YRh2PtB [P2/m], Zr dopant on an Y site, on 1 of 6 sublattice sites; GAM; DOS within ~0.4 eV of E_F: 0.343 states/eV per atom
BaCoSi [P4/nmm]; HSE06; DOS within ~0.4 eV of E_F: 0.373 states/eV per atom; spin polarisation near the Fermi level: -18.11 %; largest atomic spin magnetic moment: 0.067 μB
Mg4Rh3Ni [R-3m], neutral Rh vacancy defect (8-fold site), 32-atom host supercell; PBEsol; DOS within ~0.4 eV of E_F: 0.665 states/eV per atom
Sc4InS2 [Cmcm], neutral S vacancy, 28-atom cell; HISS; DOS within ~0.4 eV of E_F: 0.479 states/eV per atom
HfZr5Al6 [C2/m], middle dopant–dopant configuration; HSE06; DOS within ~0.4 eV of E_F: 0.516 states/eV per atom
CoTeBr [Pmmn], neutral Br vacancy defect, 24-atom host supercell; rVV10; DOS within ~0.4 eV of E_F: 0.698 states/eV per atom; spin polarisation near the Fermi level: -1.16 %; largest atomic spin magnetic moment: 0.157 μB
Ti4Pd [I4/mmm], W dopant on a Ti site (next to 1 Pd and 13 Ti), on 1 of 20 sublattice sites; r2SCAN; DOS within ~0.4 eV of E_F: 1.068 states/eV per atom
A15 Nb3Al [Pm-3n], Co substituting for Nb, 1 in 24; GAM; DOS within ~0.4 eV of E_F: 1.204 states/eV per atom
CaAg4P2 [Cmmm], neutral Ag vacancy (12-fold site), 35-atom cell; r2SCAN; DOS within ~0.4 eV of E_F: 0.242 states/eV per atom
RhAg2In [P4/mmm], neutral Ag vacancy defect, 32-atom host supercell; optB86b-vdW; DOS within ~0.4 eV of E_F: 0.305 states/eV per atom
SrIrSi [P213], Ge dopant on a Si site, on 1 of 8 sublattice sites; r2SCAN; DOS within ~0.4 eV of E_F: 0.555 states/eV per atom
Pd5In [R32], Ag dopant on a Pd site (next to 2 In and 10 Pd), on 1 of 20 sublattice sites; PBEsol (remark: doubtful); DOS within ~0.4 eV of E_F: 0.867 states/eV per atom
AgCu19 [P-1], Ni dopant on a Cu site (site 9 of 10), on 1 of 38 sublattice sites; MS1; DOS within ~0.4 eV of E_F: 0.313 states/eV per atom
Pt4NiAl4Co [Amm2]; r2SCAN+rVV10; DOS within ~0.4 eV of E_F: 0.338 states/eV per atom; spin polarisation near the Fermi level: -7.91 %; largest atomic spin magnetic moment: 1.816 μB
CeCo3B2 [P6/mmm], neutral Co vacancy, 36-atom cell; r2SCAN; DOS within ~0.4 eV of E_F: 0.762 states/eV per atom
Sc2TiNbGe2 [P-4m2], Ta substituting for Sc, 1 in 8; r2SCAN; DOS within ~0.4 eV of E_F: 0.662 states/eV per atom
Zr4N3 [Cmmm]; PBEsol; DOS within ~0.4 eV of E_F: 0.388 states/eV per atom
PdCuAl2 [P4/mmm], neutral Cu vacancy, 32-atom cell; r2SCAN+SOC; DOS within ~0.4 eV of E_F: 0.206 states/eV per atom
GdCo3Ga2 [P6/mmm], neutral Gd vacancy defect (6-fold site), 36-atom host supercell; PBEsol; DOS within ~0.4 eV of E_F: 1.087 states/eV per atom; spin polarisation near the Fermi level: -38.88 %; largest atomic spin magnetic moment: 6.911 μB
Nb2Mo3N5 [P-6m2]; HSEsol; DOS within ~0.4 eV of E_F: 0.352 states/eV per atom
Li3CeBiAs [C2/m]; PBEsol+SOC; DOS within ~0.4 eV of E_F: 1.294 states/eV per atom; largest atomic spin magnetic moment: 0.806 μB; max. abs. orbital moment on a single atom: 0.780 μB
Mg3Y3PdGa2 [P31m], neutral Pd antisite on the Ga site, 27-atom host supercell; LDA; DOS within ~0.4 eV of E_F: 0.781 states/eV per atom
Nb9Pd25Au2 [Cm], near configuration; r2SCAN; DOS within ~0.4 eV of E_F: 0.497 states/eV per atom
PtNi2Cu3Al6 [I4mm], In dopant on an Al site (next to 6 Al, 2 Cu, 4 Ni and 2 Pt), 16.7% In doping; r2SCAN; DOS within ~0.4 eV of E_F: 0.266 states/eV per atom